Computed values

We ran transition-state theory on optB88-vdW//r2SCAN+rVV10 on the reaction [C4H9S]* + Hf(NMe2)4 → NMe2* + [C4H9S]Hf(NMe2)3 (Hf(NMe2)4 = tetrakis(dimethylamido)hafnium) at a full inhibitor layer of butanethiol (bound by BuSH → C4H9S* + ½ H2; 5.3 per nm²), less one molecule per cell, on W(110), with half a layer of O in threefold hollows (2×1) (1.70 nm² cell, gas at 10 Pa) (remark: not checked against measurements; from a constrained structure, not a true saddle; the reference layer relaxed to a lower form; with estimated vibrations) and found that its log10(k/s⁻¹) from the adsorbed state at 250 °C is -23.8.
We ran r2SCAN+rVV10 on the reaction [C6H5N]H* + ZnEt2 → [C6H5N]ZnEt* + C2H6 (ZnEt2 = diethylzinc) at a full inhibitor layer of aniline (bound by aniline → C6H6N* + ½ H2; 4.5 per nm²), less one molecule per cell, on clean TiN (100) facet (simulation cell cross-section 1.78 nm²) and found that its reacting H-C distance at the transition state is 1.61 Å, its reacting Zn-N distance at the transition state is 2.23 Å, its reacting N-H distance at the transition state is 1.21 Å and its reacting Zn-C distance at the transition state is 2.14 Å.
When the reaction [C6H6N]* + Ta(NMe2)5 → NMe2* + [C6H6N]Ta(NMe2)4* (Ta(NMe2)5 = pentakis(dimethylamido)tantalum) at a full inhibitor layer of aniline (bound by aniline → C6H6N* + ½ H2; 3.9 per nm²), less one molecule per cell, on pristine cubic TaN(100), distorted (1.54 nm² surface unit cell, gas-phase pressure of 10 Pa) is calculated with transition-state theory on optB88-vdW//r2SCAN+rVV10 (remark: not checked against measurements; from a constrained structure, not a true saddle; its electronic state is in doubt; the final products' energy is unknown; the ideal slab's distortion is peculiar to this cell; with estimated vibrations), the log10 of the net turnover frequency in s⁻¹ at 150 °C, neglecting competing reactions is -65.2, the log10 of the net turnover frequency in s⁻¹ at 250 °C, neglecting competing reactions is -53.8 and the log10 of the net turnover frequency in s⁻¹ at 350 °C, neglecting competing reactions is -46.1.
When the reaction MoCl5 → MoCl4* + Cl* at a full inhibitor layer of 1,3-diisopropylimidazol-2-ylidene (bound by IiPr → C9H15N2* + ½ H2; 2.0 per nm²) on bare Mo(110) slab (1.54 nm² surface unit cell, gas-phase pressure of 10 Pa) is calculated with transition-state theory on r2SCAN+rVV10 (remark: not checked against measurements; each molecule is taken to wait as the bound ion; from a constrained structure, not a true saddle; the reference layer relaxed to a lower form; with estimated vibrations), the log10 of the back-reaction rate constant in s⁻¹ at 400 °C is 10.9.
When the reaction MoCl5 → MoCl4* + Cl* at a full inhibitor layer of butanethiol (bound by BuSH → C4H9S* + ½ H2; 5.6 per nm²), less one molecule per cell, on bare Cu(110) (1.08 nm² cell, gas at 10 Pa) is calculated with transition-state theory on optB88-vdW//r2SCAN+rVV10 (remark: not checked against measurements; from a constrained structure, not a true saddle; the inhibitors move aside, over an unknown barrier; the top may be a constrained point on the way into the layer; with estimated vibrations), the log10 of the back-reaction rate constant in s⁻¹ at 400 °C is 2.6 and the log10 of the reaction probability per impingement at T = 400 °C is -0.3.
When the reaction O-H* + Cu(hfac)2 → O-Cu(hfac)* + Hhfac (Cu(hfac)2 = bis(hexafluoroacetylacetonato)copper) at a full inhibitor layer of (dimethylamino)trimethylsilane (bound by SiMe3(NMe2) + H* → SiC3H9* + C2H7N; 2.8 per nm²), less one molecule per cell, on amorphous SiO$_2$ film surface with an areal OH density of 4.1/nm² (1.45 nm² surface unit cell, gas-phase pressure of 10 Pa) is calculated with transition-state theory on ωB97M-V//r2SCAN+rVV10 (remark: not checked against measurements; an unconfirmed saddle; one patch of a glass that a learned potential made; the slab has a lower form; with estimated vibrations), the log10 of the net turnover frequency in s⁻¹ at 150 °C, neglecting competing reactions is -5.5, the log10 of the net turnover frequency in s⁻¹ at 250 °C, neglecting competing reactions is -4.4 and the log10 of the net turnover frequency in s⁻¹ at 350 °C, neglecting competing reactions is -4.0.
When the reaction MoF5* + H2 → MoHF4* + HF on disordered RuO2 layer on Ru(0001), with 3.8 OH per nm² (a model of ruthenium's native oxide), carrying the product of O-H* + MoF6 → O-MoF5* + HF (1.57 nm² cell, gas at 10 Pa) is calculated with transition-state theory on r2SCAN+rVV10 (remark: not checked against measurements; one patch of a glass that a learned potential made; the precursor's own reaction is doubtful; the product isn't quite the equation's), the log10 of the net turnover frequency in s⁻¹ at 150 °C, neglecting competing reactions is -13.5, the log10 of the net turnover frequency in s⁻¹ at 250 °C, neglecting competing reactions is -10.5, the log10 of the net turnover frequency in s⁻¹ at 350 °C, neglecting competing reactions is -8.4 and the log10 of the net turnover frequency in s⁻¹ at 450 °C, neglecting competing reactions is -6.9.
We ran ωB97M-V//r2SCAN+rVV10 on the reaction O-[C6H15Si]* + Hf(NMe2)4 → O-Hf(NMe2)3* + [C6H15Si]NMe2 (Hf(NMe2)4 = tetrakis(dimethylamido)hafnium) at a full inhibitor layer of butyl(dimethylamino)dimethylsilane (bound by SiMe2(nBu)(NMe2) + H* → SiC6H15* + C2H7N; 2.5 per nm²), less one molecule per cell, on amorphous HfO$_2$ film surface with an areal OH density of 6.7/nm² (simulation cell cross-section 1.19 nm²) (remark: not checked against measurements; from a constrained structure, not a true saddle; one patch of a glass that a learned potential made) and found that its TS energy relative to separated reactants is 1.00 eV and its reaction barrier from the adsorbed state is 1.84 eV.
When the reaction Cu(hfac)2 → C10HCuF12O4* + H* (by C-H scission; Cu(hfac)2 = bis(hexafluoroacetylacetonato)copper) at a full inhibitor layer of (dimethylamino)trimethylsilane (bound by SiMe3(NMe2) → SiC5H14N* + ½ H2; 1.9 per nm²) on bare Ru(0001) slab (simulation cell cross-section 1.57 nm²) is calculated with rev-vdW-DF2//r2SCAN+rVV10 (remark: not checked against measurements; an unconfirmed saddle; the inhibitors move aside, over an unknown barrier), the TS energy relative to separated reactants is -0.16 eV and the shift of the transition-state energy by the inhibitor, inhibited less uninhibited surface, each at its best site is 3.08 eV.
When tetrakis(dimethylamido)hafnium adsorbed on a full inhibitor layer of butanethiol (bound by BuSH → C4H9S* + H*; 4.4 per nm²), less one molecule per cell, on bare NiSi(010) surface, indexed in Pnma with b as the shortest axis (simulation cell cross-section 1.13 nm²) is calculated with transition-state theory on optB88-vdW//r2SCAN+rVV10 (remark: not checked against measurements; crowded by its periodic images; the reference layer relaxed to a lower form; the slab has a lower form; with estimated vibrations), the base-10 logarithm of the rate constant for desorption of the intact molecule in s⁻¹ at 150 °C is 10.1, the base-10 logarithm of the rate constant for desorption of the intact molecule in s⁻¹ at 250 °C is 11.8 and the base-10 logarithm of the rate constant for desorption of the intact molecule in s⁻¹ at 350 °C is 13.0.
When tetrakis(dimethylamido)zirconium adsorbed on a full inhibitor layer of acetylacetone (enol) (bound by Hacac + OH* → C5H7O2* + H2O; 3.0 per nm²) on hydroxylated monoclinic ZrO2(-111), with 4.5 bridging OH per nm² (1.33 nm² cell) is calculated with ωB97M-V//r2SCAN+rVV10 (remark: not checked against measurements), the energy change on adsorption of the intact molecule (negative if bound) is -0.76 eV.
When H2 adsorbed on amorphous MoO$_3$ slab with 4.1 OH per nm², standing in for the native oxide on Mo, on which O-H* + MoF$_6$ → O-MoF$_5$* + HF has taken place (simulation cell cross-section 1.46 nm²) is calculated with r2SCAN+rVV10 (remark: one patch of a glass that a learned potential made; the precursor's own reaction is doubtful), the shift in the slab cell's dipole moment caused by adsorption (positive end towards vacuum counted as positive) is 0.01 e Å, the ΔE$_{ZPE}$ of adsorption is 0.05 eV and the molar entropy of adsorption (harmonic) at 250 °C and 1 bar is -67 J/(mol K).